| compound | symmetry | case | theory | remark | energy of substitution [eV] |
|---|---|---|---|---|---|
| orthorhombic Sc2GaN3 | Cmc21, no. 36 | Cd substituting for Sc (Cd_Sc), 1 out of 12 | DFT (PBEsol) | - | 5.7 |
| trigonal ordered MoS1.25Se0.75 | P3m1, no. 156 | In substituting for Mo (In_Mo) (site 1 of 4), 1 out of 12 | vdW-DF | doubtful: it includes the strain energy of another functional's geometry | 4.2 |